DFT results

Measurements on unstrained Li3N (P6/mmm) find a refractive index of 2.12 (at 589 nm). According to PBEsol, lithium nitride [P6/mmm] (-1% equibiaxial strain in (0001)) has a wavenumber of the lowest-lying optical phonon at the Brillouin zone centre (negative if imaginary) of -103.3 cm-1, an average electronic part of the relative permittivity of 5.936 and a zero-frequency electronic refractive index (directional average) of 2.436.
According to PBE, MgZnO$_2$ [R$\bar{3}$m] has a formation enthalpy of -2.0 eV atom⁻¹.